| crystal | space group | functional | Debye temperature derived from elastic moduli [K] | measured |
|---|---|---|---|---|
| Li2TaAsO6 | R-3 | GGA-PBE | 656.0 | - |
| ScInGa2O6 | P-3m1 | LDA | 563.8 | - |
| In3GaAl2N6 | Cm | MACE-MPA-0 (machine-learned potential) | 483.5 | - |
| ordered In0.8Al0.2P0.8As0.2 | Imm2 | MACE-MPA-0 (machine-learned potential) | 291.9 | - |
| In3Ga2AlSb6 | Cm | PET-MAD-S 1.6 (machine-learned potential) | 220.4 | - |
| TaSbO5 | Pm | LDA | 452.2 | - |
| ordered GaP0.5As0.25Sb0.25 | Cm | PET-OMat-S (machine-learned potential) | 330.8 | - |
| wurtzite indium phosphide | - | GGA-PBEsol | 293.7 | InP (zincblende, F-43m): Debye temperature = 321 K (300 K) |
| HfVN2 | P-6m2 | GGA-PBE | 558.0 | - |
| ordered Mg0.4Cd0.6S0.8Te0.2 | I-4m2 | GGA-PBEsol | 225.2 | - |
| magnesium germanium nitride | R-3m | GGA-PBE | 792.9 | - |
| ordered Sc0.5In0.5N | R-3m | GGA-PBE | 570.0 | - |
| MoRuNi2 | Pmmm | MACE-MPA-0 (machine-learned potential) | 445.9 | - |
| ordered Ga0.5Al0.5As | P3m1 | GGA-PBE | 346.4 | - |
| thallium chloride | Pm-3m | PET-OMAD-S (machine-learned potential) | 135.3 | Debye temperature = 125 K (from elastic constants) |
| ZrNbCN | P4/mmm | r²SCAN | 709.9 | - |